Calculated properties

Compound	Symmetry	Case	Functional	Electronic density of states near the Fermi level (within about 0.2 eV) [states/eV per atom]
LaIrZn(112̄0) surface	P6̄m2, hexagonal	10.8 Å thick film	HSE06	0.384
VMo₄Ir₅(110) surface	P4/mmm, tetragonal	7.7 Å thick film	PBEsol	1.060